Calculated properties

compound; method; result; expt.
GaAs (110) [F-43m]/Al2O3 (100) [C2/m] interface, fit 2; r²SCAN+rVV10 with HSE06 band edges; "valence offset (film less substrate) 2.47 eV; conduction offset (film less substrate) -2.86 eV"; the interface of GaAs with Al2O3: valence band offset = 3.67 eV (GaAs's edge is the higher, film, HR-XPS core-level), conduction band offset = 2.09 eV (Al2O3's edge is the higher, (100) face, ALD film on S-passivated n-GaAs, XPS and energy loss)
Ge4As2Te7 (0001) [R-3m]/InSe (0001) [P63/mmc] interface; r²SCAN+rVV10 with HSE06 band edges; valence offset (film less substrate) 1.24 eV; -
BaHfN2 (001) [P4/nmm]/BaZrO3 (100) [Pm-3m] interface, fit 3; r²SCAN+rVV10 with HSE06 band edges; "valence offset (film less substrate) 1.96 eV; conduction offset (film less substrate) -0.576 eV"; -
SrCl2 (110) [Fm-3m]/Ge (110) [Fd-3m] interface; r²SCAN+rVV10 with HSE06 band edges; "valence offset (film less substrate) -3.71 eV; conduction offset (film less substrate) 2.27 eV"; -
ThSiO4 (110) [I41/amd]/ZnO (10-10) [P63mc] interface; r²SCAN+rVV10 with HSE06 band edges; "valence offset (film less substrate) -1.33 eV; conduction offset (film less substrate) 2.95 eV"; -
Ba2SnO4 (001) [I4/mmm]/Ba2In2O5 (100) [Ima2] interface; r²SCAN+rVV10 with HSE06 band edges; "valence offset (film less substrate) -2.21 eV; conduction offset (film less substrate) 0.0302 eV"; -
SnO (001) [P4/nmm]/CsF (100) [Fm-3m] interface; r²SCAN+rVV10 with HSE06 band edges; "valence offset (film less substrate) 2.63 eV; conduction offset (film less substrate) -4.47 eV"; -
RuSe2 (100) [Pa-3]/SnSe (010) [Cmcm] interface; r²SCAN+rVV10 with HSE06 band edges; "valence offset (film less substrate) -0.857 eV; conduction offset (film less substrate) -0.120 eV"; -
ZrO2 (100) [Pca21]/Sb2Te3 (0001) [R-3m] interface; r²SCAN+rVV10 with HSE06 band edges; "valence offset (film less substrate) -3.05 eV; conduction offset (film less substrate) 2.24 eV"; -
CdSnP2 (110) [I-42d]/CuInSe2 (110) [I-42d] interface; r²SCAN+rVV10 with HSE06 band edges; "valence offset (film less substrate) -0.0737 eV; conduction offset (film less substrate) 0.384 eV"; -
CsS (011) [Immm]/MoSe2 (0001) [P63/mmc] interface; r²SCAN+rVV10 with HSE06 band edges; "valence offset (film less substrate) 0.777 eV; conduction offset (film less substrate) 2.08 eV"; -
CdSe (110) [F-43m]/BAs (110) [F-43m] interface; r²SCAN+rVV10 with HSE06 band edges; "valence offset (film less substrate) -1.22 eV; conduction offset (film less substrate) -1.59 eV"; -
TiO2 (100) [P42/mnm]/NbO2 (100) [I41/a] interface; r²SCAN+rVV10 with HSE06 band edges; "valence offset (film less substrate) -2.04 eV; conduction offset (film less substrate) -0.177 eV"; -
Sb2S3 (101) [Pnma]/CuGaSe2 (110) [I-42d] interface, fit 2; r²SCAN+rVV10 with HSE06 band edges; "valence offset (film less substrate) -0.949 eV; conduction offset (film less substrate) -0.528 eV"; -
Pmc21 InGaN2(100) [wurtzite (11-20)] on P21/c TlAsS2(001); r²SCAN+rVV10 with HSE06 band edges; "valence offset (film less substrate) -0.571 eV; conduction offset (film less substrate) -1.13 eV"; -
NaI (110) [Fm-3m]/CuGaS2 (110) [I-42d] interface; r²SCAN+rVV10 with HSE06 band edges; "valence offset (film less substrate) -1.35 eV; conduction offset (film less substrate) 0.931 eV"; -